DFT results

With transition-state theory on r2SCAN+rVV10 (no better than guessing on published processes), we obtain for the initial uptake of (cyclopentadienyl)trimethoxohafnium with no inhibitor on clean Ru(0001) surface versus an a-HfO₂ surface with 6.7 OH groups per nm² (precursor partial pressure 10 Pa) (remark: this method missed its lab check on sticking probabilities; first steps on ideal surfaces, not a film's selectivity; one patch of a glass that a learned potential made; this approach missed its lab check on selectivity; uptake on HfO2 may be too high; uptake on Ru(0001) may be too high) a log10 of the uptake rate on Ru(0001) over that on HfO2 (150 °C) of 0.0, a log10 of the uptake rate on Ru(0001) over that on HfO2 (250 °C) of 0.0 and a log10 of the uptake rate on Ru(0001) over that on HfO2 (350 °C) of 0.0.